Compound & Symmetry & Case & Method & Remark & Result \\
\hline
orthorhombic hafnium vanadium oxide (HfVO$_4$) & Cmmm & +0.8% uniaxial strain along [100] & SevenNet-0 (machine-learned potential) & - & strain energy per atom 0.703 meV atom⁻¹; axial stress under uniaxial loading (tensile positive) 2.425 GPa \\
cubic cesium lithium lanthanum fluoride (Cs$_2$LiLaF$_6$) & Fm-3m & - & r²SCAN & - & heat of formation -3.54 eV atom⁻¹ \\
YHf2Zr & Pmm2 & - & GGA-PBEsol & without LO-TO splitting & highest optical phonon frequency at Γ 175 cm⁻¹ \\
rhombohedral LuTlPI & R3m & -1.2% biaxial strain in the (0001) plane & HSE06@PBE & - & calculated min. direct gap 3.063 eV \\